First-principles data

Within binary-encounter-Bethe (BEB) theory on Hartree-Fock orbitals with an ωB97M-V threshold, gaseous Zr(MeCp)2Me (name: methylbis(methylcyclopentadienyl)zirconium) (remark: not checked against measurements; Hartree-Fock's electronic state may differ from DFT's) is found to have an electron-impact ionization rate coefficient (Maxwellian electrons, kT = 2 eV) of 2.6e-15 m³/s, an electron-impact ionization rate coefficient (Maxwellian electrons, kT = 3 eV) of 1.3e-14 m³/s, an electron-impact ionization rate coefficient (Maxwellian electrons, kT = 5 eV) of 6.1e-14 m³/s and an electron-impact ionization rate coefficient (Maxwellian electrons, kT = 10 eV) of 2.7e-13 m³/s.

Within binary-encounter-Bethe (BEB) theory on Hartree-Fock orbitals with an ωB97M-V threshold, gaseous Cu(NH2)(acac) (name: (acetylacetonato)(amido)copper) (remark: not checked against measurements; its ionization threshold is unsure; Hartree-Fock's electronic state may differ from DFT's) is found to have an electron-impact ionization rate coefficient (Maxwellian electrons, kT = 2 eV) of 6.3e-16 m³/s, an electron-impact ionization rate coefficient (Maxwellian electrons, kT = 3 eV) of 4e-15 m³/s, an electron-impact ionization rate coefficient (Maxwellian electrons, kT = 5 eV) of 2.3e-14 m³/s and an electron-impact ionization rate coefficient (Maxwellian electrons, kT = 10 eV) of 1.2e-13 m³/s.

Within binary-encounter-Bethe (BEB) theory on Hartree-Fock orbitals with an ωB97M-V threshold, gaseous InMePh (name: methyl(phenyl)indium) (remark: not checked against measurements) is found to have an electron-impact ionization rate coefficient (Maxwellian electrons, kT = 2 eV) of 1.2e-15 m³/s, an electron-impact ionization rate coefficient (Maxwellian electrons, kT = 3 eV) of 6.7e-15 m³/s, an electron-impact ionization rate coefficient (Maxwellian electrons, kT = 5 eV) of 3.4e-14 m³/s and an electron-impact ionization rate coefficient (Maxwellian electrons, kT = 10 eV) of 1.5e-13 m³/s.

Within binary-encounter-Bethe (BEB) theory on Hartree-Fock orbitals with an ωB97M-V threshold, gaseous Mo(CO)3(PH3) (name: tricarbonyl(phosphine)molybdenum) (remark: not checked against measurements; Hartree-Fock's electronic state may differ from DFT's) is found to have an electron-impact ionization rate coefficient (Maxwellian electrons, kT = 2 eV) of 1.1e-15 m³/s, an electron-impact ionization rate coefficient (Maxwellian electrons, kT = 3 eV) of 6e-15 m³/s, an electron-impact ionization rate coefficient (Maxwellian electrons, kT = 5 eV) of 2.9e-14 m³/s and an electron-impact ionization rate coefficient (Maxwellian electrons, kT = 10 eV) of 1.3e-13 m³/s.

Within binary-encounter-Bethe (BEB) theory on Hartree-Fock orbitals with an ωB97M-V threshold, gaseous GeCl3(NSi2H6) (name: trichloro(disilylamino)germane) (remark: not checked against measurements) is found to have an electron-impact ionization rate coefficient (Maxwellian electrons, kT = 2 eV) of 2.8e-16 m³/s, an electron-impact ionization rate coefficient (Maxwellian electrons, kT = 3 eV) of 3e-15 m³/s, an electron-impact ionization rate coefficient (Maxwellian electrons, kT = 5 eV) of 2.4e-14 m³/s and an electron-impact ionization rate coefficient (Maxwellian electrons, kT = 10 eV) of 1.4e-13 m³/s.

gaseous SiHF2Br (name: bromodifluorosilane) was studied in binary-encounter-Bethe (BEB) theory on Hartree-Fock orbitals with an ωB97M-V threshold (remark: not checked against measurements), where its electron-impact ionization rate coefficient (Maxwellian electrons, kT = 2 eV) equals 1.2e-16 m³/s, its electron-impact ionization rate coefficient (Maxwellian electrons, kT = 3 eV) equals 1.1e-15 m³/s, its electron-impact ionization rate coefficient (Maxwellian electrons, kT = 5 eV) equals 8.5e-15 m³/s and its electron-impact ionization rate coefficient (Maxwellian electrons, kT = 10 eV) equals 4.9e-14 m³/s.

Within binary-encounter-Bethe (BEB) theory on Hartree-Fock orbitals with an ωB97M-V threshold, gaseous GeF(OH)3 (name: fluorotrihydroxygermane) (remark: not checked against measurements) is found to have an electron-impact ionization rate coefficient (Maxwellian electrons, kT = 2 eV) of 3.5e-17 m³/s, an electron-impact ionization rate coefficient (Maxwellian electrons, kT = 3 eV) of 5e-16 m³/s, an electron-impact ionization rate coefficient (Maxwellian electrons, kT = 5 eV) of 5.1e-15 m³/s and an electron-impact ionization rate coefficient (Maxwellian electrons, kT = 10 eV) of 3.8e-14 m³/s.

Within binary-encounter-Bethe (BEB) theory on Hartree-Fock orbitals with an ωB97M-V threshold, gaseous BMe2(PH3) (name: dimethyl(phosphine)boron) (remark: not checked against measurements) is found to have an electron-impact ionization rate coefficient (Maxwellian electrons, kT = 2 eV) of 1.4e-15 m³/s, an electron-impact ionization rate coefficient (Maxwellian electrons, kT = 3 eV) of 6e-15 m³/s, an electron-impact ionization rate coefficient (Maxwellian electrons, kT = 5 eV) of 2.6e-14 m³/s and an electron-impact ionization rate coefficient (Maxwellian electrons, kT = 10 eV) of 1.1e-13 m³/s.

Within binary-encounter-Bethe (BEB) theory on Hartree-Fock orbitals with an ωB97M-V threshold, gaseous MoCp2Br2 (name: dibromobis(cyclopentadienyl)molybdenum) (remark: not checked against measurements; Hartree-Fock's electronic state may differ from DFT's) is found to have an electron-impact ionization rate coefficient (Maxwellian electrons, kT = 2 eV) of 2.2e-15 m³/s, an electron-impact ionization rate coefficient (Maxwellian electrons, kT = 3 eV) of 1.3e-14 m³/s, an electron-impact ionization rate coefficient (Maxwellian electrons, kT = 5 eV) of 6.4e-14 m³/s and an electron-impact ionization rate coefficient (Maxwellian electrons, kT = 10 eV) of 2.8e-13 m³/s.

gaseous GeMeEt (name: ethyl(methyl)germanium) was studied in binary-encounter-Bethe (BEB) theory on Hartree-Fock orbitals with an ωB97M-V threshold (remark: not checked against measurements), where its electron-impact ionization rate coefficient (Maxwellian electrons, kT = 2 eV) equals 7e-16 m³/s, its electron-impact ionization rate coefficient (Maxwellian electrons, kT = 3 eV) equals 4.2e-15 m³/s, its electron-impact ionization rate coefficient (Maxwellian electrons, kT = 5 eV) equals 2.2e-14 m³/s and its electron-impact ionization rate coefficient (Maxwellian electrons, kT = 10 eV) equals 9.9e-14 m³/s.

Within binary-encounter-Bethe (BEB) theory on Hartree-Fock orbitals with an ωB97M-V threshold, gaseous SiF2ClI (name: chlorodifluoroiodosilane) (remark: not checked against measurements) is found to have an electron-impact ionization rate coefficient (Maxwellian electrons, kT = 2 eV) of 2.9e-16 m³/s, an electron-impact ionization rate coefficient (Maxwellian electrons, kT = 3 eV) of 2.4e-15 m³/s, an electron-impact ionization rate coefficient (Maxwellian electrons, kT = 5 eV) of 1.5e-14 m³/s and an electron-impact ionization rate coefficient (Maxwellian electrons, kT = 10 eV) of 7.9e-14 m³/s.

Within binary-encounter-Bethe (BEB) theory on Hartree-Fock orbitals with an ωB97M-V threshold, gaseous SiHI2 (name: diiodosilyl radical) (remark: not checked against measurements) is found to have an electron-impact ionization rate coefficient (Maxwellian electrons, kT = 2 eV) of 7.9e-16 m³/s, an electron-impact ionization rate coefficient (Maxwellian electrons, kT = 3 eV) of 5.4e-15 m³/s, an electron-impact ionization rate coefficient (Maxwellian electrons, kT = 5 eV) of 3e-14 m³/s and an electron-impact ionization rate coefficient (Maxwellian electrons, kT = 10 eV) of 1.3e-13 m³/s.

Within binary-encounter-Bethe (BEB) theory on Hartree-Fock orbitals with an ωB97M-V threshold, gaseous SiMe3(dmae) (name: (2-dimethylaminoethoxy)trimethylsilane) (remark: not checked against measurements) is found to have an electron-impact ionization rate coefficient (Maxwellian electrons, kT = 2 eV) of 5.1e-16 m³/s, an electron-impact ionization rate coefficient (Maxwellian electrons, kT = 3 eV) of 4.1e-15 m³/s, an electron-impact ionization rate coefficient (Maxwellian electrons, kT = 5 eV) of 2.9e-14 m³/s and an electron-impact ionization rate coefficient (Maxwellian electrons, kT = 10 eV) of 1.6e-13 m³/s.

gaseous SbEt (name: ethylantimony) was studied in binary-encounter-Bethe (BEB) theory on Hartree-Fock orbitals with an ωB97M-V threshold (remark: not checked against measurements), where its electron-impact ionization rate coefficient (Maxwellian electrons, kT = 2 eV) equals 1e-15 m³/s, its electron-impact ionization rate coefficient (Maxwellian electrons, kT = 3 eV) equals 5.5e-15 m³/s, its electron-impact ionization rate coefficient (Maxwellian electrons, kT = 5 eV) equals 2.5e-14 m³/s and its electron-impact ionization rate coefficient (Maxwellian electrons, kT = 10 eV) equals 9.9e-14 m³/s.

Within binary-encounter-Bethe (BEB) theory on Hartree-Fock orbitals with an ωB97M-V threshold, gaseous Zn(NMe2) (name: (dimethylamido)zinc) (remark: not checked against measurements) is found to have an electron-impact ionization rate coefficient (Maxwellian electrons, kT = 2 eV) of 7e-16 m³/s, an electron-impact ionization rate coefficient (Maxwellian electrons, kT = 3 eV) of 3.9e-15 m³/s, an electron-impact ionization rate coefficient (Maxwellian electrons, kT = 5 eV) of 1.9e-14 m³/s and an electron-impact ionization rate coefficient (Maxwellian electrons, kT = 10 eV) of 8.4e-14 m³/s.

Within binary-encounter-Bethe (BEB) theory on Hartree-Fock orbitals with an ωB97M-V threshold, gaseous WCl5(NHMe2) (name: pentachloro(dimethylamine)tungsten) (remark: not checked against measurements; its ionization threshold is unsure; Hartree-Fock's electronic state may differ from DFT's) is found to have an electron-impact ionization rate coefficient (Maxwellian electrons, kT = 2 eV) of 4.4e-16 m³/s, an electron-impact ionization rate coefficient (Maxwellian electrons, kT = 3 eV) of 4.1e-15 m³/s, an electron-impact ionization rate coefficient (Maxwellian electrons, kT = 5 eV) of 3e-14 m³/s and an electron-impact ionization rate coefficient (Maxwellian electrons, kT = 10 eV) of 1.7e-13 m³/s.

gaseous SeBr3 (name: selenium tribromide) was studied in binary-encounter-Bethe (BEB) theory on Hartree-Fock orbitals with an ωB97M-V threshold (remark: not checked against measurements), where its electron-impact ionization rate coefficient (Maxwellian electrons, kT = 2 eV) equals 4.8e-16 m³/s, its electron-impact ionization rate coefficient (Maxwellian electrons, kT = 3 eV) equals 4e-15 m³/s, its electron-impact ionization rate coefficient (Maxwellian electrons, kT = 5 eV) equals 2.5e-14 m³/s and its electron-impact ionization rate coefficient (Maxwellian electrons, kT = 10 eV) equals 1.2e-13 m³/s.

gaseous Cu(OH)2 (name: dihydroxocopper) was studied in binary-encounter-Bethe (BEB) theory on Hartree-Fock orbitals with an ωB97M-V threshold (remark: not checked against measurements; its ionization threshold is unsure; Hartree-Fock's electronic state may differ from DFT's), where its electron-impact ionization rate coefficient (Maxwellian electrons, kT = 2 eV) equals 8e-17 m³/s, its electron-impact ionization rate coefficient (Maxwellian electrons, kT = 3 eV) equals 7.8e-16 m³/s, its electron-impact ionization rate coefficient (Maxwellian electrons, kT = 5 eV) equals 6e-15 m³/s and its electron-impact ionization rate coefficient (Maxwellian electrons, kT = 10 eV) equals 3.5e-14 m³/s.

gaseous Bi(OtBu)3 (name: tris(tert-butoxo)bismuth) was studied in binary-encounter-Bethe (BEB) theory on Hartree-Fock orbitals with an ωB97M-V threshold (remark: not checked against measurements), where its electron-impact ionization rate coefficient (Maxwellian electrons, kT = 2 eV) equals 5.7e-16 m³/s, its electron-impact ionization rate coefficient (Maxwellian electrons, kT = 3 eV) equals 5.4e-15 m³/s, its electron-impact ionization rate coefficient (Maxwellian electrons, kT = 5 eV) equals 4.1e-14 m³/s and its electron-impact ionization rate coefficient (Maxwellian electrons, kT = 10 eV) equals 2.4e-13 m³/s.

gaseous WCl4(OH) (name: tetrachloro(hydroxo)tungsten) was studied in binary-encounter-Bethe (BEB) theory on Hartree-Fock orbitals with an ωB97M-V threshold (remark: not checked against measurements; Hartree-Fock's electronic state may differ from DFT's), where its electron-impact ionization rate coefficient (Maxwellian electrons, kT = 2 eV) equals 2.7e-16 m³/s, its electron-impact ionization rate coefficient (Maxwellian electrons, kT = 3 eV) equals 2.5e-15 m³/s, its electron-impact ionization rate coefficient (Maxwellian electrons, kT = 5 eV) equals 1.9e-14 m³/s and its electron-impact ionization rate coefficient (Maxwellian electrons, kT = 10 eV) equals 1.1e-13 m³/s.

Within binary-encounter-Bethe (BEB) theory on Hartree-Fock orbitals with an ωB97M-V threshold, gaseous RhH(CO)3 (name: tricarbonylhydridorhodium) (remark: not checked against measurements; Hartree-Fock's electronic state may differ from DFT's) is found to have an electron-impact ionization rate coefficient (Maxwellian electrons, kT = 2 eV) of 3.4e-16 m³/s, an electron-impact ionization rate coefficient (Maxwellian electrons, kT = 3 eV) of 2.4e-15 m³/s, an electron-impact ionization rate coefficient (Maxwellian electrons, kT = 5 eV) of 1.5e-14 m³/s and an electron-impact ionization rate coefficient (Maxwellian electrons, kT = 10 eV) of 7.9e-14 m³/s.

gaseous BHF2 (name: difluoroborane) was studied in binary-encounter-Bethe (BEB) theory on Hartree-Fock orbitals with an ωB97M-V threshold (remark: not checked against measurements), where its electron-impact ionization rate coefficient (Maxwellian electrons, kT = 2 eV) equals 8e-18 m³/s, its electron-impact ionization rate coefficient (Maxwellian electrons, kT = 3 eV) equals 1.4e-16 m³/s, its electron-impact ionization rate coefficient (Maxwellian electrons, kT = 5 eV) equals 1.6e-15 m³/s and its electron-impact ionization rate coefficient (Maxwellian electrons, kT = 10 eV) equals 1.4e-14 m³/s.

gaseous SeOF (name: fluorooxoselenium) was studied in binary-encounter-Bethe (BEB) theory on Hartree-Fock orbitals with an ωB97M-V threshold (remark: not checked against measurements), where its electron-impact ionization rate coefficient (Maxwellian electrons, kT = 2 eV) equals 7.7e-17 m³/s, its electron-impact ionization rate coefficient (Maxwellian electrons, kT = 3 eV) equals 6.8e-16 m³/s, its electron-impact ionization rate coefficient (Maxwellian electrons, kT = 5 eV) equals 4.9e-15 m³/s and its electron-impact ionization rate coefficient (Maxwellian electrons, kT = 10 eV) equals 2.9e-14 m³/s.

gaseous VF3 (name: vanadium trifluoride) was studied in binary-encounter-Bethe (BEB) theory on Hartree-Fock orbitals with an ωB97M-V threshold (remark: not checked against measurements; Hartree-Fock's electronic state may differ from DFT's), where its electron-impact ionization rate coefficient (Maxwellian electrons, kT = 2 eV) equals 2e-17 m³/s, its electron-impact ionization rate coefficient (Maxwellian electrons, kT = 3 eV) equals 2.5e-16 m³/s, its electron-impact ionization rate coefficient (Maxwellian electrons, kT = 5 eV) equals 2.7e-15 m³/s and its electron-impact ionization rate coefficient (Maxwellian electrons, kT = 10 eV) equals 2.2e-14 m³/s.

gaseous SiF3(hfac) (name: trifluoro(hexafluoroacetylacetonato)silane) was studied in binary-encounter-Bethe (BEB) theory on Hartree-Fock orbitals with an ωB97M-V threshold (remark: not checked against measurements), where its electron-impact ionization rate coefficient (Maxwellian electrons, kT = 2 eV) equals 6.5e-17 m³/s, its electron-impact ionization rate coefficient (Maxwellian electrons, kT = 3 eV) equals 7.6e-16 m³/s, its electron-impact ionization rate coefficient (Maxwellian electrons, kT = 5 eV) equals 7.9e-15 m³/s and its electron-impact ionization rate coefficient (Maxwellian electrons, kT = 10 eV) equals 6.7e-14 m³/s.

gaseous BOBr (name: bromooxoboron) was studied in binary-encounter-Bethe (BEB) theory on Hartree-Fock orbitals with an ωB97M-V threshold (remark: not checked against measurements), where its electron-impact ionization rate coefficient (Maxwellian electrons, kT = 2 eV) equals 7.3e-17 m³/s, its electron-impact ionization rate coefficient (Maxwellian electrons, kT = 3 eV) equals 8.1e-16 m³/s, its electron-impact ionization rate coefficient (Maxwellian electrons, kT = 5 eV) equals 6.5e-15 m³/s and its electron-impact ionization rate coefficient (Maxwellian electrons, kT = 10 eV) equals 3.9e-14 m³/s.

gaseous VBr (name: vanadium monobromide) was studied in binary-encounter-Bethe (BEB) theory on Hartree-Fock orbitals with an ωB97M-V threshold (remark: not checked against measurements; its ionization threshold is unsure; Hartree-Fock's electronic state may differ from DFT's), where its electron-impact ionization rate coefficient (Maxwellian electrons, kT = 2 eV) equals 7.9e-16 m³/s, its electron-impact ionization rate coefficient (Maxwellian electrons, kT = 3 eV) equals 4.5e-15 m³/s, its electron-impact ionization rate coefficient (Maxwellian electrons, kT = 5 eV) equals 2.1e-14 m³/s and its electron-impact ionization rate coefficient (Maxwellian electrons, kT = 10 eV) equals 8.2e-14 m³/s.

Within binary-encounter-Bethe (BEB) theory on Hartree-Fock orbitals with an ωB97M-V threshold, gaseous PCl2Br (name: bromodichlorophosphine) (remark: not checked against measurements) is found to have an electron-impact ionization rate coefficient (Maxwellian electrons, kT = 2 eV) of 2.7e-16 m³/s, an electron-impact ionization rate coefficient (Maxwellian electrons, kT = 3 eV) of 2.5e-15 m³/s, an electron-impact ionization rate coefficient (Maxwellian electrons, kT = 5 eV) of 1.7e-14 m³/s and an electron-impact ionization rate coefficient (Maxwellian electrons, kT = 10 eV) of 9.2e-14 m³/s.

Within binary-encounter-Bethe (BEB) theory on Hartree-Fock orbitals with an ωB97M-V threshold, gaseous GeF4(NMe3) (name: tetrafluoro(trimethylamine)germanium) (remark: not checked against measurements) is found to have an electron-impact ionization rate coefficient (Maxwellian electrons, kT = 2 eV) of 6.3e-17 m³/s, an electron-impact ionization rate coefficient (Maxwellian electrons, kT = 3 eV) of 8.5e-16 m³/s, an electron-impact ionization rate coefficient (Maxwellian electrons, kT = 5 eV) of 8.9e-15 m³/s and an electron-impact ionization rate coefficient (Maxwellian electrons, kT = 10 eV) of 6.8e-14 m³/s.

gaseous MoMe(CO)3 (name: tricarbonyl(methyl)molybdenum) was studied in binary-encounter-Bethe (BEB) theory on Hartree-Fock orbitals with an ωB97M-V threshold (remark: not checked against measurements; Hartree-Fock's electronic state may differ from DFT's), where its electron-impact ionization rate coefficient (Maxwellian electrons, kT = 2 eV) equals 6e-16 m³/s, its electron-impact ionization rate coefficient (Maxwellian electrons, kT = 3 eV) equals 3.7e-15 m³/s, its electron-impact ionization rate coefficient (Maxwellian electrons, kT = 5 eV) equals 2.1e-14 m³/s and its electron-impact ionization rate coefficient (Maxwellian electrons, kT = 10 eV) equals 1e-13 m³/s.

gaseous SbBr (name: antimony monobromide) was studied in binary-encounter-Bethe (BEB) theory on Hartree-Fock orbitals with an ωB97M-V threshold (remark: not checked against measurements), where its electron-impact ionization rate coefficient (Maxwellian electrons, kT = 2 eV) equals 7.3e-16 m³/s, its electron-impact ionization rate coefficient (Maxwellian electrons, kT = 3 eV) equals 4.4e-15 m³/s, its electron-impact ionization rate coefficient (Maxwellian electrons, kT = 5 eV) equals 2.2e-14 m³/s and its electron-impact ionization rate coefficient (Maxwellian electrons, kT = 10 eV) equals 8.8e-14 m³/s.

Within binary-encounter-Bethe (BEB) theory on Hartree-Fock orbitals with an ωB97M-V threshold, gaseous Ni(CO)2(SMe2) (name: dicarbonyl(dimethyl sulfide)nickel) (remark: not checked against measurements; its ionization threshold is unsure; Hartree-Fock's electronic state may differ from DFT's) is found to have an electron-impact ionization rate coefficient (Maxwellian electrons, kT = 2 eV) of 4.3e-16 m³/s, an electron-impact ionization rate coefficient (Maxwellian electrons, kT = 3 eV) of 2.8e-15 m³/s, an electron-impact ionization rate coefficient (Maxwellian electrons, kT = 5 eV) of 1.7e-14 m³/s and an electron-impact ionization rate coefficient (Maxwellian electrons, kT = 10 eV) of 9.4e-14 m³/s.